compound	symmetry	system	method	result	observed
NiAs-type BaO	P6₃/mmc	-	r2SCAN	calculated lowest direct bandgap 2.922 eV	BaO (NaCl type, Fm-3m): smallest direct gap = 3.98 eV (single crystal, 2 K, direct gap at X point)
AgLaSe₄Sr₂	P2/m	in the unit cell of NaSr₂LaSe₄	HISS	calculated lowest direct bandgap 2.657 eV	-
ordered Sc₀.₂₅Al₀.₇₅N	P3m1	under biaxial strain of +0.5% in the (0001) plane	DD-RSH-CAM	calculated lowest direct bandgap 5.074 eV	-
LaPbSbO6	P312	at 10 GPa	DD-r2SCANH	calculated lowest direct bandgap 5.143 eV	-
AlInN₃Sc	P3m1	-1.5% uniaxial deformation along [11̄00]	vdW-DF-cx	calculated lowest direct bandgap 2.104 eV	-
GeSi₂	Imma	at a pressure of 2 GPa	r2SCAN	calculated lowest direct bandgap 1.148 eV	-
Bi₂O₆W	Aea2	-0.75% uniaxial deformation along [010]	HSE06	calculated lowest direct bandgap 3.289 eV	-
YScOSe2	P4/nmm	-	HISS+SOC	calculated lowest direct bandgap 0.833 eV	-
O₂RbSc	P6₃/mmc	-	DD-r2SCANH	calculated lowest direct bandgap 3.842 eV	-
Au₄BrClRb₆	I4/mmm	-	HSE06	calculated lowest direct bandgap 1.474 eV; mh* (harmonic average over directions) 0.315 m0; polycrystalline shear modulus in the Voigt-Reuss-Hill approximation 7.59 GPa; Young's modulus (Voigt–Reuss–Hill average) 19.10 GPa; elastic tensor component C11 22.61 GPa; elastic tensor component C12 9.61 GPa	-
AsClTe	P6₃mc	-	LDA (VWN)	calculated lowest direct bandgap 0.981 eV	-
B2NP	P-4m2	at 4 GPa	LAK	calculated lowest direct bandgap 1.949 eV	-
BeK₃P₂Rb	R3m	-	mTASK	calculated lowest direct bandgap 4.131 eV	-
AsAuO₄Pb	P1̄	-	r2SCAN	calculated lowest direct bandgap 2.493 eV	-
FeNb₂NiSn₂	I4̄2d	-	HSE06	calculated lowest direct bandgap 1.211 eV	-
monoclinic BaBiO3	C2/m	-2% biaxial strain in the (001) plane	HSE06	calculated lowest direct bandgap 1.793 eV	-
Cl₄CsRb₂Tl	P2/m	-	HSE06	calculated lowest direct bandgap 5.228 eV; polycrystalline shear modulus in the Voigt-Reuss-Hill approximation 7.31 GPa; Young's modulus (Voigt–Reuss–Hill average) 18.92 GPa; Poisson's ratio (Hill) 0.293; longitudinal sound speed in the polycrystalline material 2.651 km/s; transverse elastic wave velocity in the polycrystal 1.434 km/s	-
CdMgO₄Zn₂	Cmmm	-	r2SCAN	calculated lowest direct bandgap 1.521 eV	-
Ag₂BaS₂	P3̄m1	-	HSE06	calculated lowest direct bandgap 1.994 eV	-
HfS₃SeTi	P3m1	-	HSE06	calculated lowest direct bandgap 0.898 eV; mh* (harmonic average over directions) 0.212 m0	-
PbSe₂Sn	Pmmn	-	HSE06	calculated lowest direct bandgap 0.185 eV	-
AgAuBa₂O₄	C2/m	in the unit cell of Sr₂AgAuO₄	HSE06	calculated lowest direct bandgap 2.942 eV	-
AlGa₅N₆	Cmmm	-	r2SCAN+D3(BJ)-ATM	calculated lowest direct bandgap 2.081 eV	-
LiLuC2O6	R-3	+1.6% uniaxial strain along [0001]	r2SCAN+D4	calculated lowest direct bandgap 5.663 eV	-